Simulation summary

Formula	Space group	Method	Formation energy per atom [eV/atom]
rubidium bismuth oxide (Rb₃BiO₄)	P4̄2₁c, no. 114	DFT (PBE)	-1.22
LiTi2V2O6	C2/m	hybrid DFT (HSE06)	-2.81